DFT results

At the r²SCAN+rVV10 level, pristine Cu$_2$O(111) after adsorption of 0.8 HBr/nm² (1.24 nm² cell) (remark: a rebuilt layer, which a real surface needn't reach; from a provisional projection; its electronic state is in doubt) shows an initial-state average ICOHP of the back bonds to Cu left unbroken, for surface O that gains 1 added H neighbors of -3.32 eV and a mean ICOHP of remaining oxygen–copper back bonds after the modification at surface O attached to 1 added H of -2.33 eV.
At the optB88-vdW//rev-vdW-DF2 level, the reaction Si2Cl6* → 2 SiCl3* on Si-terminated tetragonal MoSi2(112) precovered with 2.4 (CH3)3CN per nm² (1.65 nm² cell) (remark: the same calculation in rev-vdW-DF2 missed its lab check on clean surfaces' barriers; only an estimate, as no saddle converged) shows a transition-state energy relative to the adsorbed reactant of 1.38 eV and a TS energy vs. gas-phase reactant of 0.65 eV.
At the rev-vdW-DF2 level, an ordered monolayer of the phosphonic acid C11H26NO3P (R-PO(OH)2 → RPO3H* + H*, R = 11-aminoundecyl, H* on a surface anion) on bare monoclinic HfO2(001) (3.79 molecules per nm², 1 per cell) (remark: this kind of calculation missed its lab check) shows a height of the monolayer's topmost atom above that of the uncoated surface, excluding hydrogen atoms of 11.8 Å.
At the transition-state theory on RPBE//r²SCAN+rVV10 level, the reaction N-H* + GaMe3 → N-GaMe2* + CH4 (first ligand exchange) on α-cristobalite SiO2(101) with 4.9 NH2 per nm² (1.63 nm² cell) (remark: r2SCAN+rVV10 missed its lab check on barriers; the surface is metastable, as it has a lower form) shows a log_10 k(300 °C) for barrier crossing by the adsorbed reactant (k in s⁻¹) of 1.2.
According to ωB97M-V/SMD//B3LYP-D4, the first intermediate in the aqueous cleavage of the Al-N bond of Al(OH)2(H2O)-NHAl(OH)2(H2O) (a cluster model of AlN) by two HF (3 further explicit waters, etchant at 1 mol/L, its parts already together, a path on which the metal first binds the new group; at this point: with the bond whole and a new group other than water on the metal) has a Wiberg bond index (WBI) for the new Al-F bond of 0.49.
At the TASK on r²SCAN+rVV10 geometries level, a polar Pca2_1 Hf$_{0.5}$Zr$_{0.5}$O$_2$(001) slab between the Ti faces of two TiN(111) electrodes shorted together (8 cation planes thick, ordered alloy, rock-salt TiN strained to fit the film, abrupt single-domain model, polarization counted from cubic fluorite, with 1/6 O added for each outermost cation at its top interface, at the bottom electrode) (remark: the same calculation in r2SCAN+rVV10 missed its lab check; sensitive to spin; includes any change in the interface's bonding) shows a change in electron Schottky barrier height on polarization reversal (P away from minus toward the electrode) of 0.66 eV.
According to DFT (PBEsol), the band of the Si-H stretch of SiH bonded to three Si (2 modes per cell) beside the reacting site before the step PH3(g) → PH2* + H* (at two bonded surface atoms (bare Si and bare Si)) on otherwise H-covered Si(110) (1.3 nm² cell) has a mean harmonic wavenumber weighted by IR intensity of 2081 cm-1.
At the rev-vdW-DF2 level, CH3CH2OH adsorbed on Ru(0001) precovered with 2.9 PF3 per nm² (1.02 nm² cell) (remark: this method missed its lab check on clean surfaces) shows an E$_{ads}$ (negative if bound) of -1.01 eV and a change in adsorption energy relative to the clean surface (positive = weaker binding) of -0.17 eV.
According to DD-PBE0 on HSE06 geometries, the $\mathrm{Nb_{C}}$ defect in diamond (C) (charge -1, spin 1, about Td symmetry, nucleus: C with 4 C at 1.53 to 1.55 Å, 4.38 Å from the atom with the most spin, mean of 12 alike) has an isotropic ¹³C hyperfine coupling constant of 2.36 MHz, an axial component b of the carbon-13 hyperfine tensor (A∥ = a + 2b) of 0.22 MHz and a net spin within the atom's Voronoi cell of 0.001 electrons.
At the LAK on r²SCAN geometries level, Si$_3$Ge (P-4m2) doped with gallium to 1.9×10²⁰ cm⁻³ (1.56% of the germanium sites) (ordered alloy, periodic array of neutral dopants, at the undoped r2SCAN lattice, no spin-orbit coupling) (remark: the same calculation in HSE06 missed its lab check) shows a free-hole optical mass m$_{opt}$ of 0.334 m0 and an unscreened free-carrier plasma energy of 0.882 eV.
According to rev-vdW-DF2, the reaction SiH3CH3* → SiH2CH3* + H* on Si-terminated Mo3Si(110) precovered with 7.4 CH3 per nm² (1.35 nm² cell) (remark: not checked against measurements; the layer rearranges into a higher form than its reference, and a lower one may exist; the layer rearranges into a lower form than its reference; the layer has a lower arrangement that the search missed) has a ΔE of reaction with adsorbates at infinite separation of -0.40 eV.
At the r2SCAN meta-GGA level, the ($\mathrm{Al_{Si}}$ + $\mathrm{H_{i}}$) complex in 4H-SiC (on the quasi-cubic site of Si, net spin 1 μB at charge -1 and 0 μB at charge -2) (remark: one charge is never the lowest (negative U); the pair isn't bound at some charges; this method missed its lab check) shows a (−/2−) defect level above the top of the valence band of 1.23 eV and a (−/2−) defect level below the bottom of the conduction band of 1.37 eV.
At the TASK on r²SCAN+rVV10 geometries level, a shorted capacitor of polar (Pca21) HfO2 (001) between Pd(111) electrodes (8 cation planes thick, fcc Pd strained to fit the film, abrupt single-domain model, polarization counted from cubic fluorite) (remark: not checked against measurements; the electrode is strained by up to 5.3%; an electrode reconstructed) shows an out-of-plane electric field E$_{film}$ (negative if opposed to the polarization P) of 4.5 MV/cm.
At the rev-vdW-DF2 level, the reaction MoO$_2$F$_2$* + Si* → MoO$_2$F* + SiF* on Mo(110) precovered with 10.7 Si per nm² (1.12 nm² cell) (remark: the surface itself rearranges) shows a length of the breaking Mo-F bond in the transition state of 2.01 Å, a r(F···Si) of the newly forming bond in the transition structure of 2.30 Å, a magnitude of the TS imaginary frequency with the slab atoms held fixed of 114 cm-1, a q$_{ads}$(TS), net Bader charge of -1.86 e and a zero-point vibrational energy correction to the forward reaction barrier of -0.01 eV.
According to r²SCAN+rVV10, the reaction NH3 → NH2* + H* (dissociative adsorption) on Cu(111) clean surface (0.88 nm² cell) (remark: not checked against measurements) has a precursor-state adsorption energy before reaction (negative = bound) of -0.80 eV, a product energy referenced to the separated reactants of -0.25 eV and a best-site reaction energy, separated reactants to product (best of the sites found) of -0.42 eV.
At the ωB97M-V/SMD//B3LYP-D4 level, the cleavage of the Si-N bond in Si(NH$_2$)F$_2$-N(SiH$_3$)$_2$ (Si3N4 cluster model) by aqueous HF in the presence of H$_3$PO$_4$ (3 further explicit waters, etchant at 1 mol/L, its parts already together, associative path) (remark: this method missed its lab check; a structure keeps a stray imaginary mode) shows a second-intermediate free energy referenced to the free reactants (adduct, 25 °C) of -44.3 kJ/mol.
At the r²SCAN-D4/SMD//B3LYP-D4 level, the wet-etch step in which H$_3$PO$_4$ in water breaks the Ga-O bond of the Ga$_2$O$_3$ cluster model GaF$_2$(H$_2$O)-OGa(OH)$_2$(H$_2$O) (3 further explicit waters, etchant at 1 mol/L, a path on which the metal first binds the new group) (remark: this method missed its lab check; the metal has fewer neighbors than in many solids, so may react far more easily than its film; the metal may hold too few waters; ωB97M-V's barriers on metals are below measured ones; forms with a further bridge, which can be much lower, were left out) shows a Δ‡G at 25 °C (greatest increase from the reactants or any preceding local minimum) of 31.7 kJ/mol and a log10 of the per-bond transition state theory rate in s⁻¹ at 25 °C in 1 M etchant of 7.2.
At the ωB97X-D3(BJ) level, the product complex of the gas-phase ligand exchange TaH(CH3)3Cl + AlH3 → TaH2(CH3)3 + AlH2Cl (singlet) shows a Mayer bond index of the additional H–Al bond joining the two reactants of 0.42 and a sum of Hirshfeld charges on the atoms of the first reactant of -0.04 e.
At the r²SCAN+rVV10 on r²SCAN geometries level, Rh_i in amorphous CaMgSi$_2$O$_6$ (charge +2, Fermi level at mid-gap, mean over cells' lowest sites) (remark: not checked against measurements; a learned potential made the glass) shows a dissolution energy relative to bulk Rh of 2.96 eV and a solution energy (atomic Rh reference) of -2.83 eV.
According to PBEsol on r²SCAN+rVV10 geometries, perovskite CaTiO$_3$ with 1 In_Ti and 1 Nb_Ti substitutions in 8 formula units (lowest arrangement found, stress-free, space group P1, pseudocubic axes a ≤ b ≤ c) (remark: this method missed its lab check) has an electronic contribution to the permittivity along a of 5.75, an ε$_∞$ along b of 5.71 and a cc component of the high-frequency dielectric tensor ε$_∞$ of 5.65.
At the r2SCAN meta-GGA level, the ($\mathrm{Sr_{La}}$ + $\mathrm{Sr_{La}}$) complex in rhombohedral LaAlO$_3$ (in its lowest form at each charge) (remark: rough, as the host's stress is far from linear; the pair may not be bound; not checked against measurements) shows a min eig(P$_{ij}$), elastic dipole tensor, q = -2, E$_F$ − E$_{VBM}$ = 0 (positive for expansion) of -0.8 eV, an intermediate principal value of the elastic dipole tensor (positive = expansive) for charge state -2, Fermi level at the VBM of 0.6 eV and a P$_{max}$(q = -2, E$_F$ = E$_{VBM}$), largest eigenvalue of the elastic dipole tensor (positive = expansion) of 3.3 eV.
According to r²SCAN+rVV10, barium and molybdenum co-doped ZrO$_2$, antipolar orthorhombic phase (Pbca), at 3.12% and 3.12% of cation sites, respectively (stress-free, one quasi-random Zr30BaMoO64 cell) has an average volume per cation of 34.00 Å3.
At the r²SCAN on HSE06 geometries level, La on Zr's site next to W on Hf's site in HfZrO4 (Pc) (polar orthorhombic phase, Hf and Zr in alternate (001) planes, charge -1, spin 1, about C1 symmetry, nucleus: O with 1 W at 2.10 Å, 2 Zr at 2.15 to 2.32 Å and 1 Hf at 2.21 Å, 2.1 Å from the atom with the most spin) shows a C$_Q$(¹⁷O) of -1.55 MHz and a net spin within the atom's Voronoi cell of 0.059 electrons.
According to optB88-vdW//rev-vdW-DF2, CH$_2$CHCH$_2$* on Ir(100) (remark: the same calculation in rev-vdW-DF2 missed its lab check) has a formation energy relative to CH$_4$(g) and H$_2$(g) of 1.27 eV.